| Compound | Functional | Remark | Theoretical forbidden gap width of the dielectric [eV] |
|---|---|---|---|
| a-AlN/InGaAs2 stack | dielectric-dependent PBE0 | a learned potential made the glass; this method failed its lab check | 3.638 |
| amorphous Al0.8Sc0.2O0.91N0.39 on GaN | dielectric-dependent PBE0 | a learned potential made the glass | 5.233 |
| amorphous Al0.8Zn0.2O1.4 on monolayer WS2 | dielectric-dependent PBE0 | a learned potential made the glass; this method failed its lab check | 6.452 |
| a-In0.8Si0.2O1.6/GaN stack | dielectric-dependent PBE0 | a learned potential made the glass | 3.498 |
| a-Sc0.7Zr0.3O1.65/In2AsP stack | dielectric-dependent PBE0 | a learned potential made the glass; this method failed its lab check | 5.825 |
| a-Si0.8Zr0.2O2/4H-SiC stack | dielectric-dependent PBE0 | a learned potential made the glass | 8.981 |
| amorphous Ta0.8La0.2O2.3 on Ge | dielectric-dependent PBE0 | a learned potential made the glass; this method failed its lab check | 5.689 |
| amorphous Ga0.9Si0.1O1.55 on monolayer MoS2 | dielectric-dependent PBE0 | a learned potential made the glass; this method failed its lab check | 5.164 |
| a-Ti0.6Ga0.4O1.31N0.33/GaN stack | dielectric-dependent PBE0 | a learned potential made the glass | 4.045 |
| a-Si0.9B0.1O1.95/monolayer WSe2 stack | dielectric-dependent PBE0 | a learned potential made the glass; this method failed its lab check | 10.020 |
| amorphous Sr0.8Al0.2O1.1 on Si3Ge | dielectric-dependent PBE0 | a learned potential made the glass; this method failed its lab check | 4.972 |
| a-Al0.6Dy0.4O1.5/GaN stack | dielectric-dependent PBE0 | a learned potential made the glass; 4f levels left out | 6.526 |
| a-Zr0.7Si0.3O2/SiGe stack | dielectric-dependent PBE0 | a learned potential made the glass; this method failed its lab check | 6.224 |
| amorphous Nd2O3 on 3C-SiC | dielectric-dependent PBE0 | a learned potential made the glass; this method failed its lab check; 4f levels left out | 4.953 |
| a-La0.9Sr0.1O1.45/GaN stack | dielectric-dependent PBE0 | a learned potential made the glass | 4.709 |
| amorphous Ti0.9Nb0.1O1.25N0.53 on GaN | dielectric-dependent PBE0 | a learned potential made the glass | 3.213 |
| a-NdScO3/Si stack | dielectric-dependent PBE0 | a learned potential made the glass; this method failed its lab check; 4f levels left out | 5.361 |
| a-Zr0.8Si0.2O1.71N0.19/4H-SiC stack | dielectric-dependent PBE0 | a learned potential made the glass | 5.184 |
| a-Nb0.8Ta0.2O2.5/4H-SiC stack | dielectric-dependent PBE0 | a learned potential made the glass | 5.128 |
| a-Dy0.6Si0.4O1.7/SiGe3 stack | dielectric-dependent PBE0 | a learned potential made the glass; this method failed its lab check; 4f levels left out | 6.920 |
| a-B0.9Pr0.1O1.5/GaN stack | dielectric-dependent PBE0 | a learned potential made the glass; 4f levels left out | 9.089 |
| a-Ga0.8Al0.2O1.09N0.27/4H-SiC stack | dielectric-dependent PBE0 | a learned potential made the glass | 4.195 |
| amorphous Ca0.9Ta0.1O1.15 on GaN | dielectric-dependent PBE0 | a learned potential made the glass | 5.204 |
| a-Ba0.7Ta0.3O1.45/4H-SiC stack | dielectric-dependent PBE0 | a learned potential made the glass | 5.111 |